First-principles data

crystal  space group  system  method  remark  result
BeCN₂  Cc  -  rev-vdW-DF2  -  formation energy -0.60 eV/atom
half-Heusler ScNiSb  -  -  r²SCAN with the gap of HSE06, with independent particles  -  film's extinction coefficient k at 365 nm 2.32; film's refractive index n at 365 nm 3.41
AuSbTe  P2₁2₁2₁  (001) surface plane  r²SCAN+rVV10  -  ionization energy 4.96 eV
Cs₆O  I4/mmm  -  r2SCAN meta-GGA  -  least plasma energy over polarisations 1.83 eV; ratio of the second-greatest to the greatest of the three principal plasma energies 1; share of sunlight that a flat surface absorbs 58 %; transmittance of daylight through a film 10 nm thick 91 %; plasmonic quality −ε1/ε2 at 633 nm 0.53; reflectance at 633 nm 34 %
Mn₃CrO₄  Cmmm  carriers: holes  HSE06 with spin-orbit coupling where it matters, at 300 K  without spin-orbit coupling  density-of-states mass of the holes in HSE06 5.16 mₑ
Cs4BiSb3  P-1  -  r2SCAN meta-GGA  -  net magnetic moment 0.00 μB/atom
KSbS2  C2/c  (110) surface  r²SCAN+rVV10  -  surface energy 0.27 J/m2
MgMoF6  R-3  -  r²SCAN+U+rVV10  -  formation energy -3.16 eV/atom